{"compound": "rhombohedral Al2CS", "space_group": "R-3m", "system": "temperature: 300", "method": "r2SCAN+rVV10", "lattice thermal conductivity along the most conductive direction at 300 K (BTE, r2SCAN) [W/m·K]": 99.25, "average lattice thermal conductivity κ_L at 300 K without isotope scattering (Boltzmann transport equation, r2SCAN) [W/m·K]": 68.72, "4-phonon to total scattering rate ratio for heat-carrying modes (phonon BTE, r2SCAN, 300 K) [%]": 3.6, "cutoff MFP giving half of the total lattice thermal conductivity at 300 K by the BTE with the r2SCAN meta-GGA [nm]": 260.3, "r2SCAN phonon thermal conductivity in the a direction at 300 K from Boltzmann transport theory [W/m·K]": 99.25, "κ_lat,b (300 K, BTE, r2SCAN) [W/m·K]": 99.25}